Computed values

Q: What does revPBE give for tetragonal CsS2 in I4/mmm?
A: The N(E) within ~0.2 eV of E_F is 1.867 states/eV per atom, the avg. Fermi velocity v_F is 1.365 10⁵ m/s, the directionally averaged bare plasma frequency is 1.865 eV, the intraband plasma energy for polarisation parallel to the basal plane is 1.298 eV, the ω_p ∥ c is 2.659 eV and the ρ_0λ averaged over transport directions is 22.07 10⁻¹⁶ Ω m².

Q: What does DFT (LDA) give for cubic HfCu2In in Fm-3m?
A: The N(E) within ~0.2 eV of E_F is 0.309 states/eV per atom and the avg. Fermi velocity v_F is 7.517 10⁵ m/s.

Q: What does DFT-r2SCAN give for hexagonal NbB2?
A: The N(E) within ~0.2 eV of E_F is 0.322 states/eV per atom and the avg. Fermi velocity v_F is 8.589 10⁵ m/s.

Q: What does DFT-PBE give for NbMo in Pm-3m?
A: The N(E) within ~0.2 eV of E_F is 0.596 states/eV per atom, the Voigt–Reuss–Hill shear modulus is 78.56 GPa, the E_VRH is 210.1 GPa, the second-order elastic constant C11 is 370.8 GPa, the second-order elastic constant C12 is 138.0 GPa and the second-order elastic constant C44 is 60.10 GPa.

Q: What does DFT-PBEsol give for hcp Cd in P63/mmc (at 3 GPa)?
A: The N(E) within ~0.2 eV of E_F is 0.253 states/eV per atom.

Q: What does DFT-PBE give for B2 RuAl?
A: The N(E) within ~0.2 eV of E_F is 0.781 states/eV per atom, the avg. Fermi velocity v_F is 5.634 10⁵ m/s, the directionally averaged bare plasma frequency is 7.862 eV and the ρ_0λ averaged over transport directions is 5.529 10⁻¹⁶ Ω m².

Q: What does DFT-r2SCAN give for CrB-type NiB (-2.4% (100) biaxial strain)?
A: The N(E) within ~0.2 eV of E_F is 0.278 states/eV per atom, the avg. Fermi velocity v_F is 4.625 10⁵ m/s, the directionally averaged bare plasma frequency is 4.943 eV, the ρ_0λ averaged over transport directions is 11.26 10⁻¹⁶ Ω m², the energy relative to the unstrained structure is 13.29 meV per atom and the mean in-plane normal stress in the tension-positive convention is -11.77 GPa.

Task: estimate the DFT-PBE result for famatinite (Cu3SbS4) (under 4 GPa pressure).
Answer: N(E) within ~0.2 eV of E_F 0.227 states/eV per atom

Q: What does DFT-r2SCAN give for B11 TiCu?
A: The N(E) within ~0.2 eV of E_F is 0.582 states/eV per atom and the avg. Fermi velocity v_F is 3.900 10⁵ m/s.

Task: estimate the DFT-PBE result for AgCuSn2 in P3m1.
Answer: N(E) within ~0.2 eV of E_F 0.437 states/eV per atom

Q: What does r²SCAN+rVV10 give for tetragonal TaTiRu2 in P4/mmm?
A: The N(E) within ~0.2 eV of E_F is 0.720 states/eV per atom and the avg. Fermi velocity v_F is 3.374 10⁵ m/s.

Q: What does DFT-PBE give for tetragonal Ru3Mo in P4/mmm (cell parameters taken from W3Mo)?
A: The N(E) within ~0.2 eV of E_F is 1.870 states/eV per atom, the spin polarization P close to the Fermi level is -3.51 % and the maximum atom-resolved spin moment is 0.528 μ_B.

Q: What does DFT-PBE give for trigonal MoVC in P3m1?
A: The N(E) within ~0.2 eV of E_F is 0.481 states/eV per atom and the avg. Fermi velocity v_F is 4.629 10⁵ m/s.

Q: What does DFT-PBE give for Ni3CdN in Pm-3m (+1% biaxial strain in the (001) plane)?
A: The N(E) within ~0.2 eV of E_F is 0.645 states/eV per atom, the energy relative to the unstrained structure is 2.239 meV per atom and the mean in-plane normal stress in the tension-positive convention is 2.975 GPa.

Task: estimate the DFT-r2SCAN result for hexagonal ZrTaC2 in P-6m2 (cell parameters taken from ZrWC2).
Answer: N(E) within ~0.2 eV of E_F 0.519 states/eV per atom, avg. Fermi velocity v_F 3.818 10⁵ m/s, directionally averaged bare plasma frequency 4.962 eV, intraband plasma energy for polarisation parallel to the basal plane 4.525 eV, ω_p ∥ c 5.738 eV and ρ_0λ averaged over transport directions 9.569 10⁻¹⁶ Ω m²

Q: What does DFT-r2SCAN give for Nb2AlC MAX phase in P63/mmc?
A: The N(E) within ~0.2 eV of E_F is 0.375 states/eV per atom.

Task: estimate the PBE+SOC result for cubic AuCuIn in F-43m.
Answer: N(E) within ~0.2 eV of E_F 0.392 states/eV per atom and avg. Fermi velocity v_F 10.73 10⁵ m/s

Q: What does vdW-DF-cx give for gamma TiAl (under 15 GPa pressure)?
A: The N(E) within ~0.2 eV of E_F is 0.844 states/eV per atom, the avg. Fermi velocity v_F is 3.922 10⁵ m/s, the directionally averaged bare plasma frequency is 5.305 eV, the intraband plasma energy for polarisation parallel to the basal plane is 5.474 eV, the ω_p ∥ c is 4.948 eV and the ρ_0λ averaged over transport directions is 7.922 10⁻¹⁶ Ω m².

Task: estimate the DFT-PBE result for CsCl-type LiAg in Pm-3m.
Answer: N(E) within ~0.2 eV of E_F 0.291 states/eV per atom, Voigt–Reuss–Hill shear modulus 14.23 GPa, E_VRH 38.34 GPa, second-order elastic constant C11 47.62 GPa, second-order elastic constant C12 39.03 GPa and second-order elastic constant C44 29.84 GPa

Q: What does DFT-r2SCAN give for TiVC2 in P4/mmm?
A: The N(E) within ~0.2 eV of E_F is 0.412 states/eV per atom, the avg. Fermi velocity v_F is 4.574 10⁵ m/s, the Voigt–Reuss–Hill shear modulus is 218.0 GPa, the E_VRH is 522.9 GPa, the second-order elastic constant C11 is 572.5 GPa and the second-order elastic constant C12 is 164.2 GPa.

Task: estimate the PBE+SOC result for cubic ZnIn2 in Fm-3m (cell parameters taken from AuIn2).
Answer: N(E) within ~0.2 eV of E_F 0.375 states/eV per atom

Q: What does optB88-vdW give for CuAu-type NbIr?
A: The N(E) within ~0.2 eV of E_F is 0.827 states/eV per atom, the avg. Fermi velocity v_F is 6.169 10⁵ m/s, the directionally averaged bare plasma frequency is 7.750 eV, the intraband plasma energy for polarisation parallel to the basal plane is 7.807 eV, the ω_p ∥ c is 7.636 eV and the ρ_0λ averaged over transport directions is 5.830 10⁻¹⁶ Ω m².

Task: estimate the DFT (LDA) result for cubic NbTiMo2 in Fm-3m.
Answer: N(E) within ~0.2 eV of E_F 1.022 states/eV per atom and avg. Fermi velocity v_F 5.316 10⁵ m/s

Task: estimate the DFT-PBEsol result for NaCl-type ScAs (-2.4% (001) biaxial strain).
Answer: N(E) within ~0.2 eV of E_F 0.137 states/eV per atom, directionally averaged bare plasma frequency 3.323 eV, intraband plasma energy for polarisation parallel to the basal plane 3.376 eV, ω_p ∥ c 3.215 eV, ρ_0λ averaged over transport directions 34.25 10⁻¹⁶ Ω m² and in-plane ρ_0 × λ (⊥ c) 33.24 10⁻¹⁶ Ω m²

Q: What does DFT-PBEsol give for V2AlC MAX phase in P63/mmc?
A: The N(E) within ~0.2 eV of E_F is 0.547 states/eV per atom.

Q: What does DFT (LDA) give for VWSi4 in Cmmm (on the lattice of TaWSi4)?
A: The N(E) within ~0.2 eV of E_F is 0.349 states/eV per atom.

Q: What does DFT-r2SCAN give for tetragonal TiIr3 in I4/mmm?
A: The N(E) within ~0.2 eV of E_F is 0.688 states/eV per atom, the avg. Fermi velocity v_F is 4.000 10⁵ m/s, the Voigt–Reuss–Hill shear modulus is 185.8 GPa, the E_VRH is 465.6 GPa, the second-order elastic constant C11 is 485.0 GPa and the second-order elastic constant C12 is 232.8 GPa.

Q: What does DFT-r2SCAN give for cubic Laves phase ZrV2 (cell parameters taken from ZrMo2)?
A: The N(E) within ~0.2 eV of E_F is 2.724 states/eV per atom.

Q: What does DFT-PBE give for B2 HfRu?
A: The N(E) within ~0.2 eV of E_F is 0.223 states/eV per atom, the avg. Fermi velocity v_F is 6.237 10⁵ m/s, the Voigt–Reuss–Hill shear modulus is 97.73 GPa, the E_VRH is 251.8 GPa, the second-order elastic constant C11 is 375.1 GPa and the second-order elastic constant C12 is 109.6 GPa.

Q: What does DFT-PBEsol give for orthorhombic CaSn in Cmcm?
A: The N(E) within ~0.2 eV of E_F is 0.507 states/eV per atom, the directionally averaged bare plasma frequency is 3.101 eV and the ρ_0λ averaged over transport directions is 25.31 10⁻¹⁶ Ω m².

Task: estimate the DFT-PBEsol result for AlB2-type YB2 in P6/mmm.
Answer: N(E) within ~0.2 eV of E_F 0.332 states/eV per atom, avg. Fermi velocity v_F 5.992 10⁵ m/s, directionally averaged bare plasma frequency 5.289 eV, intraband plasma energy for polarisation parallel to the basal plane 5.519 eV, ω_p ∥ c 4.798 eV and ρ_0λ averaged over transport directions 11.15 10⁻¹⁶ Ω m²

Task: estimate the DFT-PBEsol result for CsCl-type ScCd.
Answer: N(E) within ~0.2 eV of E_F 1.072 states/eV per atom, avg. Fermi velocity v_F 3.250 10⁵ m/s, directionally averaged bare plasma frequency 4.158 eV and ρ_0λ averaged over transport directions 11.27 10⁻¹⁶ Ω m²